With GGA-PBE, we obtain for the (041) surface of Ca2AuN (Cmcm) a vacuum work function of 2.64 eV.

With DFT-LDA, we obtain for tetragonal TiCr$_4$Ge$_3$ (No. 140) a net spin moment of 0.00 μB per atom.

With PBEsol against the same mixture, we obtain for Zr3Sn2C2 (P-3m1) (compare: mixture) a ΔE vs. competing-phase mixture (PBEsol) of 26 meV/atom.

Calculations on tetragonal AcOI (No. 129) with HSE yield a calculated E$_g$ of 4.81 eV.

With r²SCAN, we obtain for LiAuF6 (R-3) an E$_{ST}$ (hole) of 0.47 eV and a separation between the STH level and the top of the valence band of 1.16 eV.

With VASP (PBEsol), we obtain for MgTe–ZnTe alloy (10% ZnTe) doped with N to 10^15.6 cm⁻³ and grown at 600 °C, anion share 0.7 and a hydrogen partial pressure of 10^0 bar a log₁₀ of the free-hole density n$_h$ in cm⁻³ of 15.23, a log10 of the compensating charge density in cm⁻³ of 12.93 and a supersaturation expressed as a chemical potential difference of -0.102 eV.

With r²SCAN, we obtain for tetragonal LuRh$_2$B$_2$C (No. 139) a calculated E$_g$ of 0.00 eV.

Calculations on trigonal Sc$_3$Ni$_4$Sn$_3$ (No. 156) with r²SCAN yield a mean atomic volume of 17.4 Å3/atom.

Calculations on tetragonal Ra$_3$Pd$_8$ (No. 115) with r²SCAN yield an enthalpy of formation of -0.38 eV atom⁻¹.

With our DFT code (PBEsol with a tuned U), we obtain for a hole in MgO at strains of +1% and 0% a self-trapping energy of 0.326 eV, a migration barrier of 0.403 eV and an optical depth of the trap of 1.93 eV.

With HSE, we obtain for CsAlS2 (C2/c) a calculated E$_g$ of 4.53 eV.

Calculations on C15 SrRh$_2$ with r²SCAN yield a maximum local moment m$_{max}$ of 0.26 Bohr magnetons, a net magnetization of 0.10 T, an abs(P(E$_F$)) of 32 % and an energetic preference for ferromagnetism over the lowest-lying alternative ordering of 7 meV per magnetic atom.